Calculated properties

## CoPdSi2 (space group P21/m)
PBE results
minimum first-shell coordination distance d$_{min}$ of Pd: 2.456 angstrom
longest center-to-vertex distance in the Pd coordination polyhedron: 2.889 angstrom

## ordered PdGe$_{0.4}$Si$_{0.6}$ (space group C2/m, No. 12)
PBEsol results
minimum first-shell coordination distance d$_{min}$ of Pd: 2.359 angstrom
longest center-to-vertex distance in the Pd coordination polyhedron: 2.938 angstrom

## CoPdNi$_{2}$Ge$_{4}$ (space group Pm, No. 6)
PBEsol results
minimum first-shell coordination distance d$_{min}$ of Pd: 2.408 angstrom
longest center-to-vertex distance in the Pd coordination polyhedron: 2.858 angstrom